First-principles data

| Compound | Space group | Case | Functional | Remark | Surface energy [J/m²] |
|---|---|---|---|---|---|
| tetragonal Ta4W5Mo | P4/mmm | (110) face, 9.0-Å-thick slab | EAM (force field) | - | 2.23 |
| orthorhombic TiCo | Cmcm | (001) face, 4.0-Å-thick slab | r2SCAN+rVV10 | - | 2.51 |
| trigonal GaAl3P3As | P3m1 | (11-20) face, 5.8-Å-thick slab | hybrid DFT (HSE06) | - | 0.87 |
| monoclinic AgTeSe4 | P2/c | (110) face, 7.9-Å-thick slab | DFT-PBEsol | - | 0.11 |
| trigonal K2SiH6 | - | (11-20) face, 10.6-Å-thick slab | DFT (LDA) | doubtful: it includes the strain energy of another functional's geometry | 0.48 |
| orthorhombic W5Ag3 | Immm | (100) face, 6.7-Å-thick slab | DFT-PBEsol | doubtful: the cells may differ in a second way, such as a distortion that only some of them made, so their differences needn't come from the stated change | 2.10 |
| orthorhombic ZrTa5Mo6 | Immm | (001) face, 13.6-Å-thick slab | DFT (r2SCAN) | - | 2.87 |
| TiRuFeGe | F-43m | (110) surface, 8.3 Å film | DFT (LDA) | doubtful: it includes the strain energy of another functional's geometry | 2.61 |
| hexagonal YH2Cl | P6/mmm | (11-20) face, 7.6-Å-thick slab | DFT (LDA) | doubtful: it includes the strain energy of another functional's geometry | 0.68 |
| trigonal Ru4RhNi | P3m1 | (11-20) face, 6.7-Å-thick slab | DFT (r2SCAN) | - | 3.17 |
| tetragonal CuGeP2 | I-42d | (110) face, 5.6-Å-thick slab | optB88-vdW | doubtful: it includes the strain energy of another functional's geometry | 1.09 |
| hexagonal YZr3 | P6_3/mmc | (0001) face, 7.8-Å-thick slab | DFT-PBEsol | - | 1.59 |